PaSe2BrCl in P-1 | r2SCAN+rVV10 | effective mass of electrons in the layer plane 1.9 m_0 | electron density-of-states effective mass 2.8 m_0 | effective density of states for electrons at room temperature 1.2e+20 per cm³ | energy distance to the next-lowest conduction band with the same spin orientation 0.19 eV | E_CBM(opposite spin) − E_CBM 0.37 eV | hole eff. mass 4.4 m_0